crystal & space group & system & method & result \\
\hline
cubic BaTaO$_{3}$ & Pm-3m & - & r²SCANh & largest atomic moment 0.13 μB; magnetisation 0.06 T \\
monoclinic Li$_{4}$Ca$_{3}$Ge$_{2}$N$_{6}$ & C2/m & - & r2SCAN & formation energy -0.80 eV/atom \\
rhombohedral LaCuO$_{3}$ & R-3c & - & r2SCAN & density 7.24 g/cm³; cohesive energy 5.54 eV/atom \\
cubic PaPb$_{3}$ & Pm-3m & - & PBEsol & calculated band gap 0.00 eV \\
YScS2 & R-3m & (10-14) surface & r2SCAN & work function 2.46 eV \\
tetragonal Zr$_{5}$Al$_{3}$ & I4/mcm & - & r²SCAN, quasi-harmonic to first order & mean linear thermal expansion at 300 K by r2SCAN 7.7 10⁻⁶/K; mean linear thermal expansion from 300 to 1000 K by r2SCAN 8.1 10⁻⁶/K; mean Grüneisen parameter at 300 K by r2SCAN 1.28; thermal pressure coefficient at 300 K by r2SCAN 2.42 MPa/K \\
monoclinic Sr$_{2}$Hf$_{3}$O$_{8}$ & C2/m & - & r2SCAN & formation energy -3.62 eV/atom \\
tetragonal LaSnO & P4/nmm & (100)-oriented surface & r²SCAN+rVV10 & work function 2.73 eV \\
trigonal Rh$_{2}$Au & P-3m1 & (01-11)-oriented surface & r2SCAN & work function 5.25 eV \\
monoclinic Cd$_{2}$Zn$_{2}$SeS$_{3}$ & C2 & - & strained cells' stresses (r²SCAN+rVV10) & longitudinal modulus, as AMSET was given it 100 GPa \\
tetragonal PdPt$_{4}$Sb$_{2}$ & I4/mcm & start: r²SCAN & G0W0 from r²SCAN & lifetime of electrons at 2 eV by G0W0 8.9 fs; inelastic mean free path of electrons at 2 eV by G0W0 5.6 nm; lifetime of holes at 2 eV by G0W0 2.5 fs; inelastic mean free path of holes at 2 eV by G0W0 0.4 nm; inelastic mean free path of electrons at 5 eV by G0W0 1.38 nm \\
Ca2BeN2 & I4/mmm & temperature: 300 & Boltzmann equation in PET-MAD, on a structure that the potential relaxed and DFT didn't & share of the lattice thermal conductivity that is tunnelling between modes at 300 K by the Boltzmann equation in a learned potential 1.22 %; share of the heat-carrying phonons' scattering that is by four-phonon collisions at 300 K by the Boltzmann equation in a learned potential 9.3 %; free path beyond which half of the heat is carried at 300 K by the Boltzmann equation in a learned potential 25.9 nm; lattice thermal conductivity along a at 300 K by the Boltzmann equation in a learned potential 15.27 W/(m K); lattice thermal conductivity along b at 300 K by the Boltzmann equation in a learned potential 15.27 W/(m K); lattice thermal conductivity along c at 300 K by the Boltzmann equation in a learned potential 12.27 W/(m K) \\
Ag2NiF6 & P42/mnm & - & r2SCAN & net magnetic moment 0.00 μB/atom \\
tetragonal ZnIn$_{2}$Se$_{4}$ & I-4 & - & phonons at Γ and the response to a field (r²SCAN+rVV10) & static permittivity, as AMSET was given it 10.2; polar phonon's effective energy 25 meV \\
cubic Ir$_{6}$Al$_{2}$B & Fm-3m & - & r2SCAN & volume 13.5 Å³/atom \\
hexagonal Zr$_{2}$GeTe & P6$_{3}$/mmc & - & r2SCAN & width of the hyperbolic range of photon energy 0.00 eV; chroma C* 3; lightness L* 72; redness a* -3; yellowness b* 2; least plasma energy over polarisations 2.24 eV \\
HfNb2C3 & P-3m1 & - & the Boltzmann equation for a metal (on r²SCAN's electron-phonon coupling, with PBEsol's spin-orbit correction) & mean free path of electrons at 300 K in r2SCAN, with any correction for spin-orbit coupling 4.5 nm; phonon-limited resistivity at 300 K in r2SCAN, with any correction for spin-orbit coupling 29.16 μΩ cm; resistivity at 300 K of a square wire 8 nm wide in r2SCAN, with any correction for spin-orbit coupling 42.0 μΩ cm; Drude lifetime of the electrons at 300 K in r2SCAN, with any correction for spin-orbit coupling 6.0 fs; ratio of the highest to the lowest resistivity by direction 1.13; phonon-limited resistivity at 300 K along the best direction 28.02 μΩ cm \\
BaInSb & Pnma & - & r²SCAN+rVV10 & volume 36.1 Å³/atom \\
tetragonal V$_{2}$FeB$_{2}$ & P4/mbm & - & r2SCAN & volume 9.4 Å³/atom \\
hexagonal Li$_{2}$Cr$_{3}$SbO$_{8}$ & P6$_{3}$mc & - & r²SCAN+U & largest atomic moment 2.40 μB; magnetisation 0.00 T; lead of parallel spins over the best other order -22 meV per magnetic atom \\
α-GaN & - & - & HSE06 with spin-orbit coupling & density-of-states mass of the n side's electrons 0.22 mₑ; calculated excess of its least direct gap over that gap 0.00 eV \\
YRh4Ge2 & Pnma & (210) surface & r2SCAN & work function 3.70 eV \\
Au3In2 & P-3m1 & - & vdW-DF-cx & net magnetic moment 0.00 μB/atom \\
rhombohedral In$_{3}$CrO$_{6}$ & R-3 & - & r²SCAN+U & density 6.68 g/cm³ \\